Simulation summary

Task: estimate the HSE06 hybrid DFT result for a magnesium–gallium defect pair (MgIn–GaIn) in bixbyite indium oxide [Ia-3] (charge 0, spin 1/2, on the In site with 6 O at a mean 2.18 Å and the In site with 6 O at a mean 2.19 Å, about C1 symmetry, nucleus: In with 6 O at 2.18 to 2.20 Å, 3.78 Å from the atom with the most spin) (remark: a lower, rearranged state exists).
Answer: ¹¹⁵In nuclear quadrupole coupling constant 151 MHz, ηQ 0.14, site spin magnetisation (Voronoi-cell integration) -0.002 electrons, s contribution to the site's PAW-sphere spin magnetisation -0.001 electrons and Np↑ − Np↓ in the atom's PAW sphere -0.001 electrons